Computed values

compound & symmetry & case & functional & smallest-magnitude principal value of the ¹³C hyperfine tensor [MHz] & ¹³C hyperfine tensor eigenvalue with the second-largest absolute value [MHz] & largest-magnitude principal component of the carbon-13 HFC tensor [MHz] & core spin-polarisation contribution to the ¹³C Fermi contact term [MHz] \\
\hline
C & Fd$\bar{3}$m & Pt at a substitutional site (Pt$_{\mathrm{C}}$), charge +1, spin 1/2, about C3v symmetry, nucleus: C with 3 C at 1.50 Å and 1 Pt at 1.86 Å, with the most spin & HSE06 & 12.7 & 12.7 & 150 & -56.0 \\